{"formula": "rhombohedral InKBr3", "sg": "R3", "xc": "r2SCAN meta-GGA", "enthalpy of formation [eV per atom]": -1.5}
{"formula": "Ba3SrO4", "sg": "Cmmm", "xc": "r2SCAN meta-GGA", "enthalpy of formation [eV per atom]": -2.8}
{"formula": "monoclinic BiSnAs3S7", "sg": "Cm", "xc": "r2SCAN meta-GGA", "remark": "doubtful: it includes the strain energy of another functional's geometry", "enthalpy of formation [eV per atom]": -0.2}
{"formula": "tetragonal ZnCo2Sc3", "sg": "P4/mmm", "xc": "r2SCAN meta-GGA", "enthalpy of formation [eV per atom]": -0.3}
{"formula": "Hf4PdPtNi2Si4", "sg": "Pm", "xc": "LAK", "enthalpy of formation [eV per atom]": -0.8}
{"formula": "V2W3Sn", "sg": "Cmmm", "xc": "r2SCAN meta-GGA", "enthalpy of formation [eV per atom]": 0.2}
{"formula": "Hf8Ni4As3P", "sg": "Cm", "xc": "HSE06 hybrid DFT", "enthalpy of formation [eV per atom]": -0.9}
{"formula": "ilmenite-type MgGeO3", "sg": "R-3", "xc": "DFT (PBEsol)", "enthalpy of formation [eV per atom]": -2.2, "experiment": "MgGeO3 (phase not stated): formation enthalpy -1208.3 kJ/mol (298 K)"}
{"formula": "YNiCuSi2", "sg": "I-4m2", "xc": "r²SCAN-L", "remark": "doubtful: it includes the strain energy of another functional's geometry", "enthalpy of formation [eV per atom]": -0.7}
{"formula": "triclinic CoZn3Te4O12", "sg": "P-1", "xc": "HSE06 hybrid DFT", "enthalpy of formation [eV per atom]": -1.1}
{"formula": "RbK2OCl", "sg": "P4/mbm", "xc": "optB88-vdW", "enthalpy of formation [eV per atom]": -1.8}
{"formula": "tetragonal BSi2As", "sg": "I-42d", "xc": "HSE06 hybrid DFT", "remark": "doubtful: it includes the strain energy of another functional's geometry", "enthalpy of formation [eV per atom]": -0.1}
{"formula": "monoclinic SnNbTeS2Se", "sg": "Cm", "xc": "r²SCAN-L", "remark": "doubtful: it includes the strain energy of another functional's geometry", "enthalpy of formation [eV per atom]": -0.6}
{"formula": "rhombohedral Ga4Cu2NiSr", "sg": "R-3m", "xc": "AM05", "remark": "doubtful: it includes the strain energy of another functional's geometry", "enthalpy of formation [eV per atom]": -0.3}
{"formula": "orthorhombic Hg3ZnPd4La2", "sg": "C222", "xc": "r²SCAN+SOC", "remark": "doubtful: it includes the strain energy of another functional's geometry", "enthalpy of formation [eV per atom]": -0.6}
{"formula": "trigonal MoW2Ta3", "sg": "P3m1", "xc": "optPBE-vdW", "remark": "doubtful: it includes the strain energy of another functional's geometry", "enthalpy of formation [eV per atom]": -0.1}
{"formula": "Pd2AgSb", "sg": "Fm-3m", "xc": "DFT-LDA", "remark": "doubtful: it includes the strain energy of another functional's geometry", "enthalpy of formation [eV per atom]": -0.3}
{"formula": "monoclinic Ni5Ag4", "sg": "C2/m", "xc": "WC", "remark": "doubtful: it includes the strain energy of another functional's geometry", "enthalpy of formation [eV per atom]": 0.2}
{"formula": "tetragonal Zn2HfSc", "sg": "P4/mmm", "xc": "DFT (PBEsol)", "enthalpy of formation [eV per atom]": -0.3}
{"formula": "MgZnCdS2Se", "sg": "Cc", "xc": "PET-MAD-S 1.6 (machine-learned potential)", "enthalpy of formation [eV per atom]": -1.1}
{"formula": "Au4SnSiSb2", "sg": "Imma", "xc": "optB88-vdW", "remark": "doubtful: it includes the strain energy of another functional's geometry", "enthalpy of formation [eV per atom]": 0.1}
{"formula": "monoclinic Ga2In2Se3Te", "sg": "Pm", "xc": "r²SCAN+D3(BJ)", "enthalpy of formation [eV per atom]": -0.6}
{"formula": "tetragonal Ni3PtFe3", "sg": "I4mm", "xc": "PET-OMat-S (machine-learned potential)", "remark": "doubtful: it relaxed to a cell whose proportions differ from the given one's by over 8%", "enthalpy of formation [eV per atom]": 0.0}
{"formula": "orthorhombic BiCa2Na3O6", "sg": "Fddd", "xc": "HSE06 hybrid DFT", "enthalpy of formation [eV per atom]": -2.0}